Relaxed structures from a DFT study of Ni at the Σ27 (115)[1-10] symmetric tilt grain boundary in fcc Cu

They can include metastable forms and reference structures, such as a clean host or a free molecule. Learned potentials proposed many of the starting structures, and made any amorphous part.

A periodic cell (Cu215Ni), relaxed in r2SCAN with the first 30 atoms held:
216
Lattice="7.5851 0 0 0 13.1378 0 0 0 24.9664" pbc="T T T"
Cu 0 7.559 0.283
Cu 2.528 7.559 0.283
Cu 5.057 7.559 0.283
Cu 1.264 2.945 0.716
Cu 3.793 2.945 0.716
Cu 6.321 2.945 0.716
Cu 1.264 5.498 1.005
Cu 3.793 5.498 1.005
Cu 6.321 5.498 1.005
Cu 0 10.713 0.956
Cu 2.528 10.713 0.956
Cu 5.057 10.713 0.956
Cu 1.264 12.79 1.396
Cu 3.793 12.79 1.396
Cu 6.321 12.79 1.396
Cu 1.264 6.221 23.57
Cu 3.793 6.221 23.57
Cu 6.321 6.221 23.57
Cu 0 4.144 24.01
Cu 2.528 4.144 24.01
Cu 5.057 4.144 24.01
Cu 1.264 12.067 23.961
Cu 3.793 12.067 23.961
Cu 6.321 12.067 23.961
Cu 1.264 9.514 24.25
Cu 3.793 9.514 24.25
Cu 6.321 9.514 24.25
Cu 0 0.99 24.683
Cu 2.528 0.99 24.683
Cu 5.057 0.99 24.683
Cu 1.262 8.718 2.035
Cu 3.79 8.718 2.035
Cu 6.318 8.718 2.035
Cu 0.003 1.591 2.29
Cu 2.532 1.59 2.289
Cu 5.059 1.59 2.29
Cu 2.526 4.088 2.635
Cu 5.055 4.087 2.636
Cu 7.583 4.087 2.635
Cu 2.522 6.678 3.006
Cu 5.051 6.678 3.006
Cu 7.579 6.678 3.006
Cu 1.263 10.972 3.09
Cu 3.791 10.972 3.09
Cu 6.319 10.972 3.09
Cu 1.265 0.129 3.82
Cu 3.794 0.128 3.82
Cu 6.322 0.129 3.82
Cu 1.262 2.54 4.239
Cu 3.79 2.539 4.24
Cu 6.318 2.54 4.239
Cu 2.522 9.14 4.174
Cu 5.05 9.14 4.174
Cu 7.579 9.14 4.174
Cu 1.257 4.975 4.605
Cu 3.785 4.974 4.605
Cu 6.314 4.975 4.605
Cu 1.251 7.334 5.239
Cu 3.78 7.334 5.238
Cu 6.308 7.334 5.239
Cu 2.524 11.624 5.168
Cu 5.053 11.624 5.168
Cu 7.581 11.624 5.168
Cu 2.523 0.901 5.819
Cu 5.051 0.901 5.819
Cu 7.58 0.901 5.819
Cu 2.517 3.286 6.249
Cu 5.049 3.286 6.249
Cu 7.576 3.287 6.245
Cu 1.253 9.853 6.245
Cu 3.782 9.853 6.244
Cu 6.31 9.853 6.245
Cu 2.511 5.671 6.672
Cu 5.042 5.671 6.672
Cu 7.57 5.672 6.67
Cu 3.785 12.375 7.249
Cu 2.51 8.083 7.322
Cu 5.04 8.083 7.322
Cu 7.567 8.083 7.322
Cu 1.256 12.376 7.25
Cu 6.313 12.376 7.25
Cu 1.251 1.599 7.885
Cu 3.78 1.597 7.886
Cu 6.308 1.599 7.885
Cu 1.24 4.037 8.257
Cu 3.775 4.034 8.251
Cu 6.311 4.037 8.256
Cu 2.514 10.571 8.314
Cu 5.042 10.57 8.314
Cu 7.57 10.57 8.315
Cu 1.235 6.44 8.672
Cu 3.769 6.444 8.668
Cu 6.304 6.44 8.673
Cu 1.245 8.738 9.397
Cu 3.772 8.74 9.397
Cu 6.3 8.738 9.397
Cu 2.515 13.032 9.481
Cu 5.045 13.033 9.481
Cu 7.573 13.037 9.483
Cu 2.51 2.49 9.85
Cu 5.04 2.49 9.849
Cu 7.568 2.501 9.85
Cu 2.494 4.987 10.193
Cu 5.04 4.987 10.193
Ni 7.558 4.986 10.197
Cu 1.248 10.989 10.453
Cu 3.776 10.992 10.454
Cu 6.305 10.99 10.453
Cu 1.237 6.915 11.084
Cu 3.773 6.919 11.088
Cu 6.31 6.916 11.085
Cu 1.248 1.08 11.475
Cu 3.777 1.077 11.475
Cu 6.306 1.08 11.475
Cu 2.506 8.992 11.532
Cu 5.037 8.992 11.532
Cu 7.564 8.996 11.531
Cu 1.233 3.635 11.757
Cu 3.769 3.634 11.758
Cu 6.304 3.635 11.758
Cu 2.512 12.157 12.201
Cu 5.04 12.157 12.201
Cu 7.569 12.158 12.2
Cu 2.511 5.582 12.763
Cu 5.04 5.582 12.763
Cu 7.568 5.58 12.753
Cu 1.241 10.198 13.199
Cu 3.769 10.2 13.198
Cu 6.298 10.199 13.198
Cu 2.505 2.448 13.437
Cu 5.034 2.448 13.437
Cu 7.562 2.447 13.441
Cu 1.251 7.641 13.49
Cu 3.779 7.641 13.491
Cu 6.307 7.642 13.49
Cu 1.246 0.367 13.874
Cu 3.774 0.366 13.875
Cu 6.302 0.367 13.874
Cu 1.246 4.442 14.525
Cu 3.776 4.44 14.524
Cu 6.305 4.442 14.524
Cu 2.502 11.562 14.766
Cu 5.032 11.562 14.766
Cu 7.56 11.562 14.766
Cu 2.514 9.062 15.116
Cu 5.041 9.062 15.116
Cu 7.57 9.062 15.115
Cu 2.517 6.476 15.492
Cu 5.047 6.477 15.492
Cu 7.574 6.477 15.49
Cu 1.243 2.181 15.57
Cu 3.771 2.179 15.57
Cu 6.299 2.18 15.569
Cu 1.236 13.022 16.296
Cu 3.765 13.021 16.296
Cu 6.293 13.022 16.296
Cu 2.514 4.008 16.66
Cu 5.042 4.008 16.66
Cu 7.571 4.007 16.661
Cu 1.246 10.611 16.716
Cu 3.775 10.612 16.716
Cu 6.304 10.611 16.716
Cu 1.255 8.177 17.087
Cu 3.784 8.177 17.086
Cu 6.312 8.177 17.086
Cu 2.509 1.522 17.648
Cu 5.037 1.522 17.648
Cu 7.565 1.523 17.647
Cu 1.258 5.816 17.719
Cu 3.787 5.816 17.718
Cu 6.315 5.816 17.719
Cu 2.509 12.246 18.295
Cu 5.038 12.246 18.295
Cu 7.566 12.246 18.295
Cu 1.254 3.29 18.726
Cu 3.782 3.289 18.727
Cu 6.31 3.29 18.726
Cu 2.519 9.861 18.722
Cu 5.047 9.861 18.722
Cu 7.576 9.862 18.723
Cu 2.527 7.476 19.15
Cu 5.056 7.476 19.15
Cu 7.584 7.476 19.151
Cu 1.249 0.767 19.729
Cu 3.778 0.767 19.728
Cu 6.307 0.767 19.729
Cu 2.527 5.06 19.798
Cu 5.055 5.06 19.799
Cu 7.584 5.06 19.799
Cu 1.255 11.546 20.361
Cu 3.783 11.546 20.361
Cu 6.311 11.546 20.361
Cu 1.263 9.111 20.728
Cu 3.791 9.111 20.728
Cu 6.319 9.111 20.728
Cu 2.522 2.572 20.793
Cu 5.05 2.572 20.794
Cu 7.579 2.574 20.792
Cu 1.271 6.7 21.147
Cu 3.799 6.7 21.148
Cu 6.328 6.7 21.147
Cu 1.264 4.405 21.877
Cu 3.792 4.404 21.877
Cu 6.32 4.405 21.877
Cu 2.521 0.107 21.961
Cu 5.049 0.107 21.961
Cu 7.578 0.107 21.962
Cu 2.526 10.656 22.331
Cu 5.054 10.657 22.33
Cu 7.582 10.656 22.33
Cu 0.004 8.16 22.676
Cu 2.533 8.16 22.677
Cu 5.061 8.16 22.677
Cu 1.262 2.148 22.93
Cu 3.79 2.148 22.931
Cu 6.319 2.148 22.93

A periodic cell (Cu215Ni), relaxed in r2SCAN with the first 30 atoms held:
216
Lattice="7.5851 0 0 0 13.1378 0 0 0 24.9664" pbc="T T T"
Cu 0 7.559 0.283
Cu 2.528 7.559 0.283
Cu 5.057 7.559 0.283
Cu 1.264 2.945 0.716
Cu 3.793 2.945 0.716
Cu 6.321 2.945 0.716
Cu 1.264 5.498 1.005
Cu 3.793 5.498 1.005
Cu 6.321 5.498 1.005
Cu 0 10.713 0.956
Cu 2.528 10.713 0.956
Cu 5.057 10.713 0.956
Cu 1.264 12.79 1.396
Cu 3.793 12.79 1.396
Cu 6.321 12.79 1.396
Cu 1.264 6.221 23.57
Cu 3.793 6.221 23.57
Cu 6.321 6.221 23.57
Cu 0 4.144 24.01
Cu 2.528 4.144 24.01
Cu 5.057 4.144 24.01
Cu 1.264 12.067 23.961
Cu 3.793 12.067 23.961
Cu 6.321 12.067 23.961
Cu 1.264 9.514 24.25
Cu 3.793 9.514 24.25
Cu 6.321 9.514 24.25
Cu 0 0.99 24.683
Cu 2.528 0.99 24.683
Cu 5.057 0.99 24.683
Cu 1.262 8.718 2.036
Cu 3.79 8.719 2.036
Cu 6.319 8.718 2.036
Cu 0.004 1.59 2.29
Cu 2.532 1.591 2.289
Cu 5.06 1.591 2.29
Cu 2.527 4.088 2.635
Cu 5.054 4.088 2.636
Cu 7.583 4.087 2.635
Cu 2.522 6.678 3.006
Cu 5.051 6.678 3.007
Cu 7.579 6.678 3.007
Cu 1.264 10.973 3.09
Cu 3.792 10.973 3.089
Cu 6.32 10.973 3.09
Cu 1.267 0.13 3.82
Cu 3.795 0.13 3.82
Cu 6.323 0.13 3.82
Cu 1.262 2.541 4.239
Cu 3.79 2.54 4.24
Cu 6.319 2.541 4.239
Cu 2.523 9.142 4.175
Cu 5.051 9.142 4.175
Cu 7.579 9.142 4.175
Cu 1.257 4.976 4.605
Cu 3.785 4.977 4.605
Cu 6.313 4.976 4.605
Cu 1.252 7.336 5.24
Cu 3.78 7.337 5.24
Cu 6.309 7.336 5.24
Cu 2.526 11.627 5.167
Cu 5.054 11.627 5.168
Cu 7.583 11.627 5.167
Cu 2.524 0.902 5.821
Cu 5.053 0.902 5.821
Cu 7.581 0.902 5.82
Cu 2.519 3.287 6.246
Cu 5.047 3.288 6.246
Cu 7.575 3.287 6.246
Cu 1.255 9.858 6.245
Cu 3.783 9.858 6.246
Cu 6.311 9.858 6.245
Cu 2.513 5.674 6.67
Cu 5.041 5.674 6.67
Cu 7.569 5.673 6.671
Cu 2.511 8.09 7.324
Cu 5.041 8.09 7.325
Cu 7.568 8.088 7.322
Cu 1.257 12.377 7.251
Cu 3.786 12.376 7.252
Cu 6.315 12.376 7.252
Cu 1.252 1.599 7.887
Cu 3.781 1.598 7.888
Cu 6.309 1.599 7.888
Cu 1.247 4.037 8.252
Cu 3.775 4.036 8.252
Cu 6.303 4.037 8.252
Cu 2.514 10.571 8.317
Cu 5.045 10.57 8.317
Cu 7.572 10.571 8.316
Cu 1.242 6.447 8.668
Cu 3.77 6.447 8.668
Cu 6.299 6.447 8.669
Cu 1.238 8.741 9.405
Cu 3.773 8.741 9.401
Cu 6.309 8.74 9.406
Cu 2.514 13.029 9.485
Cu 5.046 13.029 9.485
Cu 7.573 13.028 9.486
Cu 2.512 2.491 9.853
Cu 5.039 2.491 9.854
Cu 7.568 2.49 9.853
Cu 2.503 4.991 10.202
Cu 5.033 4.991 10.202
Cu 7.561 4.988 10.199
Cu 1.243 10.982 10.46
Cu 3.776 10.991 10.454
Cu 6.309 10.981 10.46
Cu 1.236 6.934 11.089
Cu 3.774 6.929 11.092
Cu 6.311 6.934 11.09
Cu 1.248 1.08 11.479
Cu 3.777 1.077 11.477
Cu 6.306 1.08 11.479
Cu 2.498 9.001 11.531
Cu 5.045 9.001 11.531
Ni 7.565 9.005 11.531
Cu 1.239 3.635 11.772
Cu 3.768 3.634 11.771
Cu 6.297 3.635 11.772
Cu 2.51 12.157 12.2
Cu 5.04 12.157 12.199
Cu 7.567 12.156 12.198
Cu 2.509 5.593 12.768
Cu 5.041 5.593 12.769
Cu 7.568 5.595 12.771
Cu 1.233 10.201 13.192
Cu 3.769 10.2 13.195
Cu 6.304 10.202 13.191
Cu 2.505 2.437 13.443
Cu 5.032 2.437 13.443
Cu 7.561 2.438 13.444
Cu 3.78 7.649 13.491
Cu 1.247 7.661 13.476
Cu 6.312 7.661 13.477
Cu 1.244 0.36 13.877
Cu 3.772 0.357 13.877
Cu 6.301 0.36 13.877
Cu 1.247 4.432 14.521
Cu 3.775 4.435 14.521
Cu 6.304 4.433 14.521
Cu 2.502 11.556 14.768
Cu 5.032 11.556 14.767
Cu 7.559 11.557 14.768
Cu 2.511 9.063 15.115
Cu 5.042 9.063 15.115
Cu 7.57 9.062 15.115
Cu 2.516 6.476 15.482
Cu 5.049 6.476 15.482
Cu 7.575 6.476 15.48
Cu 1.243 2.175 15.574
Cu 3.771 2.175 15.572
Cu 6.299 2.175 15.574
Cu 1.236 13.017 16.299
Cu 3.765 13.018 16.3
Cu 6.293 13.017 16.299
Cu 2.515 4.006 16.658
Cu 5.042 4.006 16.657
Cu 7.571 4.007 16.658
Cu 1.246 10.608 16.718
Cu 3.775 10.609 16.718
Cu 6.303 10.608 16.717
Cu 1.255 8.173 17.084
Cu 3.784 8.174 17.084
Cu 6.312 8.173 17.083
Cu 2.508 1.519 17.65
Cu 5.037 1.519 17.651
Cu 7.565 1.519 17.65
Cu 1.259 5.814 17.715
Cu 3.787 5.815 17.714
Cu 6.316 5.814 17.715
Cu 2.509 12.243 18.298
Cu 5.038 12.243 18.298
Cu 7.566 12.243 18.298
Cu 1.254 3.29 18.724
Cu 3.782 3.288 18.724
Cu 6.31 3.29 18.724
Cu 2.519 9.859 18.723
Cu 5.047 9.858 18.723
Cu 7.575 9.859 18.724
Cu 2.527 7.474 19.148
Cu 5.056 7.474 19.148
Cu 7.584 7.473 19.148
Cu 1.249 0.765 19.732
Cu 3.778 0.765 19.73
Cu 6.306 0.765 19.731
Cu 2.527 5.059 19.797
Cu 5.055 5.059 19.796
Cu 7.584 5.06 19.798
Cu 1.254 11.544 20.363
Cu 3.783 11.544 20.363
Cu 6.311 11.544 20.363
Cu 1.262 9.108 20.728
Cu 3.791 9.109 20.728
Cu 6.319 9.108 20.728
Cu 2.522 2.572 20.792
Cu 5.05 2.573 20.792
Cu 7.579 2.573 20.791
Cu 1.271 6.699 21.147
Cu 3.799 6.699 21.146
Cu 6.327 6.699 21.147
Cu 1.264 4.404 21.876
Cu 3.792 4.404 21.876
Cu 6.32 4.404 21.876
Cu 2.521 0.106 21.963
Cu 5.049 0.106 21.963
Cu 7.577 0.107 21.962
Cu 2.525 10.655 22.331
Cu 5.054 10.655 22.331
Cu 7.582 10.655 22.331
Cu 0.004 8.159 22.677
Cu 2.533 8.159 22.677
Cu 5.061 8.159 22.677
Cu 1.261 2.147 22.929
Cu 3.79 2.147 22.93
Cu 6.319 2.148 22.93

A periodic cell (Cu215Ni), relaxed in r2SCAN with the first 30 atoms held:
216
Lattice="7.5851 0 0 0 13.1378 0 0 0 24.9664" pbc="T T T"
Cu 0 7.559 0.283
Cu 2.528 7.559 0.283
Cu 5.057 7.559 0.283
Cu 1.264 2.945 0.716
Cu 3.793 2.945 0.716
Cu 6.321 2.945 0.716
Cu 1.264 5.498 1.005
Cu 3.793 5.498 1.005
Cu 6.321 5.498 1.005
Cu 0 10.713 0.956
Cu 2.528 10.713 0.956
Cu 5.057 10.713 0.956
Cu 1.264 12.79 1.396
Cu 3.793 12.79 1.396
Cu 6.321 12.79 1.396
Cu 1.264 6.221 23.57
Cu 3.793 6.221 23.57
Cu 6.321 6.221 23.57
Cu 0 4.144 24.01
Cu 2.528 4.144 24.01
Cu 5.057 4.144 24.01
Cu 1.264 12.067 23.961
Cu 3.793 12.067 23.961
Cu 6.321 12.067 23.961
Cu 1.264 9.514 24.25
Cu 3.793 9.514 24.25
Cu 6.321 9.514 24.25
Cu 0 0.99 24.683
Cu 2.528 0.99 24.683
Cu 5.057 0.99 24.683
Cu 1.262 8.718 2.035
Cu 3.79 8.719 2.034
Cu 6.318 8.719 2.035
Cu 0.003 1.59 2.289
Cu 2.531 1.59 2.289
Cu 5.06 1.591 2.29
Cu 2.526 4.087 2.634
Cu 5.055 4.088 2.635
Cu 7.583 4.087 2.634
Cu 2.522 6.678 3.005
Cu 5.051 6.679 3.005
Cu 7.579 6.678 3.005
Cu 1.262 10.973 3.091
Cu 3.791 10.973 3.09
Cu 6.319 10.973 3.09
Cu 1.266 0.131 3.821
Cu 3.794 0.13 3.821
Cu 6.322 0.13 3.821
Cu 1.262 2.541 4.239
Cu 3.79 2.541 4.24
Cu 6.319 2.54 4.24
Cu 2.522 9.141 4.173
Cu 5.05 9.141 4.174
Cu 7.578 9.141 4.173
Cu 1.257 4.976 4.602
Cu 3.785 4.976 4.603
Cu 6.314 4.976 4.603
Cu 1.251 7.335 5.238
Cu 3.779 7.335 5.238
Cu 6.308 7.335 5.238
Cu 2.525 11.627 5.169
Cu 5.053 11.626 5.169
Cu 7.581 11.627 5.17
Cu 2.524 0.903 5.821
Cu 5.052 0.903 5.822
Cu 7.58 0.903 5.821
Cu 2.519 3.287 6.245
Cu 5.047 3.287 6.246
Cu 7.576 3.287 6.246
Cu 1.253 9.855 6.243
Cu 3.781 9.855 6.243
Cu 6.31 9.855 6.244
Cu 2.512 5.672 6.669
Cu 5.04 5.673 6.669
Cu 7.569 5.672 6.669
Cu 2.51 8.085 7.32
Cu 5.039 8.086 7.32
Cu 7.567 8.085 7.32
Cu 1.256 12.379 7.253
Cu 3.785 12.378 7.252
Cu 6.312 12.378 7.252
Cu 1.253 1.601 7.888
Cu 3.779 1.599 7.891
Cu 6.312 1.6 7.891
Cu 1.247 4.036 8.25
Cu 3.774 4.035 8.252
Cu 6.305 4.035 8.252
Cu 2.514 10.571 8.312
Cu 5.042 10.57 8.314
Cu 7.571 10.571 8.312
Cu 1.24 6.444 8.669
Cu 3.768 6.444 8.668
Cu 6.298 6.444 8.668
Cu 1.244 8.74 9.397
Cu 3.772 8.74 9.397
Cu 6.301 8.74 9.397
Cu 2.515 13.036 9.486
Cu 5.044 13.035 9.484
Cu 7.573 13.037 9.486
Cu 2.506 2.497 9.863
Cu 5.04 2.491 9.854
Cu 7.576 2.497 9.863
Cu 2.499 4.984 10.201
Cu 5.032 4.985 10.199
Cu 7.564 4.983 10.201
Cu 1.247 10.995 10.45
Cu 3.775 10.994 10.452
Cu 6.304 10.994 10.452
Cu 1.244 6.923 11.089
Cu 3.772 6.923 11.09
Cu 6.303 6.923 11.09
Cu 1.249 1.099 11.491
Cu 3.777 1.079 11.477
Cu 6.305 1.079 11.477
Cu 2.506 9 11.531
Cu 5.035 8.999 11.532
Cu 7.564 9 11.531
Ni 1.239 3.641 11.769
Cu 3.759 3.633 11.767
Cu 6.306 3.631 11.767
Cu 2.509 12.158 12.199
Cu 5.04 12.159 12.201
Cu 7.57 12.158 12.199
Cu 2.506 5.576 12.759
Cu 5.038 5.584 12.765
Cu 7.571 5.576 12.76
Cu 1.241 10.2 13.201
Cu 3.769 10.201 13.2
Cu 6.297 10.201 13.2
Cu 2.498 2.443 13.432
Cu 5.034 2.44 13.436
Cu 7.57 2.443 13.433
Cu 1.25 7.64 13.491
Cu 3.777 7.641 13.492
Cu 6.309 7.641 13.492
Cu 1.245 0.361 13.878
Cu 3.773 0.363 13.876
Cu 6.302 0.363 13.876
Cu 1.248 4.428 14.508
Cu 3.775 4.434 14.519
Cu 6.304 4.433 14.519
Cu 2.503 11.559 14.769
Cu 5.031 11.56 14.77
Cu 7.559 11.559 14.769
Cu 2.513 9.059 15.117
Cu 5.041 9.061 15.117
Cu 7.57 9.06 15.117
Cu 2.518 6.47 15.492
Cu 5.046 6.47 15.489
Cu 7.574 6.471 15.491
Cu 1.243 2.177 15.569
Cu 3.77 2.176 15.567
Cu 6.3 2.176 15.567
Cu 1.236 13.019 16.299
Cu 3.765 13.02 16.299
Cu 6.293 13.02 16.298
Cu 2.513 4.008 16.655
Cu 5.042 4.005 16.655
Cu 7.572 4.008 16.655
Cu 1.246 10.609 16.718
Cu 3.774 10.609 16.718
Cu 6.304 10.609 16.718
Cu 1.255 8.173 17.086
Cu 3.784 8.173 17.086
Cu 6.311 8.173 17.086
Cu 2.509 1.522 17.647
Cu 5.037 1.521 17.648
Cu 7.565 1.522 17.647
Cu 1.258 5.813 17.719
Cu 3.787 5.813 17.719
Cu 6.314 5.812 17.719
Cu 2.509 12.245 18.297
Cu 5.038 12.244 18.296
Cu 7.566 12.245 18.297
Cu 1.254 3.29 18.724
Cu 3.782 3.29 18.723
Cu 6.31 3.29 18.723
Cu 2.519 9.859 18.723
Cu 5.047 9.86 18.723
Cu 7.576 9.859 18.723
Cu 2.527 7.473 19.149
Cu 7.584 7.473 19.149
Cu 5.056 7.474 19.151
Cu 1.25 0.767 19.728
Cu 3.778 0.767 19.729
Cu 6.306 0.767 19.729
Cu 2.527 5.059 19.799
Cu 5.055 5.058 19.8
Cu 7.584 5.059 19.799
Cu 1.254 11.545 20.361
Cu 3.783 11.545 20.361
Cu 6.311 11.545 20.362
Cu 1.262 9.109 20.728
Cu 3.79 9.109 20.728
Cu 6.319 9.11 20.728
Cu 2.522 2.573 20.791
Cu 5.05 2.573 20.791
Cu 7.578 2.573 20.791
Cu 1.271 6.699 21.148
Cu 3.799 6.699 21.148
Cu 6.328 6.699 21.148
Cu 1.264 4.404 21.877
Cu 3.792 4.404 21.878
Cu 6.32 4.404 21.877
Cu 2.521 0.106 21.961
Cu 5.05 0.107 21.961
Cu 7.578 0.106 21.96
Cu 2.525 10.656 22.331
Cu 5.054 10.656 22.33
Cu 7.582 10.656 22.331
Cu 0.004 8.16 22.677
Cu 2.533 8.16 22.677
Cu 5.061 8.16 22.677
Cu 1.262 2.147 22.928
Cu 3.79 2.147 22.93
Cu 6.319 2.147 22.929

A periodic cell (Cu215Ni), relaxed in r2SCAN with the first 30 atoms held:
216
Lattice="7.5851 0 0 0 13.1378 0 0 0 24.9664" pbc="T T T"
Cu 0 7.559 0.283
Cu 2.528 7.559 0.283
Cu 5.057 7.559 0.283
Cu 1.264 2.945 0.716
Cu 3.793 2.945 0.716
Cu 6.321 2.945 0.716
Cu 1.264 5.498 1.005
Cu 3.793 5.498 1.005
Cu 6.321 5.498 1.005
Cu 0 10.713 0.956
Cu 2.528 10.713 0.956
Cu 5.057 10.713 0.956
Cu 1.264 12.79 1.396
Cu 3.793 12.79 1.396
Cu 6.321 12.79 1.396
Cu 1.264 6.221 23.57
Cu 3.793 6.221 23.57
Cu 6.321 6.221 23.57
Cu 0 4.144 24.01
Cu 2.528 4.144 24.01
Cu 5.057 4.144 24.01
Cu 1.264 12.067 23.961
Cu 3.793 12.067 23.961
Cu 6.321 12.067 23.961
Cu 1.264 9.514 24.25
Cu 3.793 9.514 24.25
Cu 6.321 9.514 24.25
Cu 0 0.99 24.683
Cu 2.528 0.99 24.683
Cu 5.057 0.99 24.683
Cu 1.261 8.718 2.035
Cu 3.79 8.717 2.036
Cu 6.319 8.718 2.035
Cu 0.003 1.59 2.289
Cu 2.531 1.59 2.29
Cu 5.06 1.59 2.29
Cu 2.526 4.087 2.634
Cu 5.055 4.087 2.635
Cu 7.583 4.087 2.635
Cu 2.522 6.678 3.006
Cu 5.051 6.678 3.006
Cu 7.579 6.678 3.006
Cu 1.262 10.972 3.09
Cu 3.791 10.972 3.09
Cu 6.319 10.972 3.091
Cu 1.266 0.13 3.82
Cu 3.794 0.131 3.821
Cu 6.323 0.13 3.82
Cu 1.262 2.54 4.239
Cu 3.79 2.54 4.24
Cu 6.318 2.54 4.239
Cu 2.521 9.14 4.174
Cu 5.05 9.14 4.174
Cu 7.578 9.14 4.174
Cu 1.257 4.975 4.604
Cu 3.785 4.976 4.602
Cu 6.313 4.974 4.604
Cu 1.251 7.334 5.238
Cu 3.779 7.334 5.239
Cu 6.307 7.334 5.238
Cu 2.525 11.626 5.168
Cu 5.053 11.627 5.168
Cu 7.581 11.626 5.168
Cu 2.522 0.903 5.822
Cu 5.054 0.903 5.823
Cu 7.581 0.903 5.82
Cu 2.518 3.287 6.246
Cu 5.048 3.287 6.247
Cu 7.576 3.287 6.244
Cu 1.254 9.856 6.243
Cu 3.782 9.856 6.243
Cu 6.31 9.856 6.243
Cu 2.511 5.67 6.67
Cu 5.041 5.67 6.67
Cu 7.569 5.67 6.669
Cu 3.785 12.377 7.249
Cu 2.51 8.086 7.319
Cu 5.039 8.085 7.319
Cu 7.567 8.086 7.318
Cu 1.256 12.379 7.251
Cu 6.313 12.379 7.251
Cu 1.245 1.601 7.895
Cu 3.781 1.598 7.886
Cu 6.318 1.6 7.895
Cu 1.241 4.029 8.255
Cu 3.774 4.034 8.25
Cu 6.307 4.028 8.255
Cu 2.513 10.572 8.312
Cu 5.043 10.572 8.312
Cu 7.571 10.573 8.313
Cu 1.24 6.444 8.666
Cu 3.769 6.446 8.666
Cu 6.298 6.443 8.666
Cu 1.244 8.74 9.395
Cu 3.772 8.742 9.396
Cu 6.301 8.74 9.395
Cu 2.517 13.033 9.478
Cu 5.044 13.033 9.478
Cu 7.574 13.054 9.482
Cu 2.501 2.489 9.846
Cu 5.049 2.488 9.846
Ni 7.567 2.502 9.848
Cu 2.503 4.987 10.194
Cu 5.031 4.987 10.194
Cu 7.56 4.978 10.192
Cu 1.247 10.996 10.449
Cu 6.305 10.995 10.449
Cu 3.776 10.997 10.451
Cu 1.243 6.925 11.087
Cu 3.773 6.923 11.09
Cu 6.304 6.924 11.087
Cu 1.242 1.083 11.461
Cu 3.779 1.079 11.47
Cu 6.316 1.083 11.462
Cu 2.507 9.001 11.53
Cu 5.036 9.001 11.53
Cu 7.564 9.003 11.529
Cu 1.234 3.619 11.749
Cu 6.301 3.619 11.749
Cu 3.767 3.627 11.758
Cu 2.511 12.161 12.199
Cu 5.041 12.161 12.199
Cu 7.569 12.161 12.198
Cu 2.509 5.578 12.762
Cu 5.04 5.578 12.762
Cu 7.567 5.575 12.759
Cu 1.241 10.202 13.198
Cu 3.769 10.202 13.199
Cu 6.298 10.203 13.198
Cu 2.503 2.45 13.44
Cu 5.034 2.449 13.44
Cu 7.561 2.448 13.443
Cu 1.25 7.641 13.489
Cu 3.779 7.641 13.492
Cu 6.307 7.642 13.489
Cu 1.246 0.367 13.871
Cu 3.773 0.369 13.872
Cu 6.301 0.367 13.871
Cu 1.247 4.441 14.527
Cu 3.775 4.44 14.526
Cu 6.303 4.441 14.527
Cu 2.503 11.563 14.766
Cu 5.03 11.563 14.766
Cu 7.559 11.564 14.766
Cu 2.512 9.063 15.115
Cu 5.042 9.063 15.115
Cu 7.57 9.063 15.115
Cu 2.518 6.478 15.494
Cu 5.045 6.478 15.494
Cu 7.574 6.478 15.492
Cu 1.242 2.18 15.57
Cu 3.77 2.18 15.571
Cu 6.298 2.179 15.57
Cu 1.236 13.022 16.296
Cu 3.764 13.022 16.295
Cu 6.293 13.022 16.296
Cu 2.514 4.008 16.662
Cu 5.042 4.008 16.662
Cu 7.57 4.007 16.662
Cu 1.247 10.613 16.715
Cu 3.775 10.612 16.716
Cu 6.303 10.613 16.715
Cu 1.255 8.177 17.086
Cu 3.784 8.178 17.087
Cu 6.312 8.177 17.086
Cu 2.508 1.522 17.648
Cu 5.037 1.522 17.648
Cu 7.565 1.522 17.648
Cu 1.258 5.816 17.719
Cu 3.786 5.817 17.721
Cu 6.315 5.816 17.719
Cu 2.51 12.246 18.295
Cu 5.037 12.247 18.295
Cu 7.566 12.247 18.295
Cu 1.253 3.289 18.727
Cu 3.782 3.289 18.728
Cu 6.31 3.289 18.727
Cu 2.519 9.862 18.723
Cu 5.048 9.862 18.723
Cu 7.576 9.861 18.721
Cu 2.526 7.476 19.15
Cu 5.056 7.476 19.15
Cu 7.584 7.476 19.15
Cu 1.249 0.767 19.73
Cu 3.778 0.767 19.729
Cu 6.306 0.767 19.73
Cu 2.526 5.06 19.799
Cu 5.055 5.06 19.799
Cu 7.583 5.06 19.799
Cu 1.254 11.546 20.361
Cu 3.783 11.546 20.361
Cu 6.311 11.546 20.36
Cu 1.262 9.111 20.728
Cu 3.791 9.11 20.727
Cu 6.32 9.111 20.728
Cu 2.522 2.572 20.794
Cu 5.05 2.573 20.794
Cu 7.578 2.572 20.793
Cu 1.27 6.7 21.148
Cu 3.799 6.7 21.147
Cu 6.327 6.7 21.148
Cu 1.263 4.404 21.877
Cu 3.792 4.405 21.877
Cu 6.32 4.404 21.877
Cu 2.521 0.107 21.961
Cu 5.049 0.107 21.961
Cu 7.578 0.107 21.962
Cu 2.525 10.656 22.33
Cu 5.054 10.656 22.33
Cu 7.582 10.657 22.33
Cu 0.004 8.16 22.677
Cu 2.533 8.16 22.676
Cu 5.061 8.16 22.676
Cu 1.262 2.147 22.93
Cu 3.79 2.147 22.93
Cu 6.319 2.147 22.93
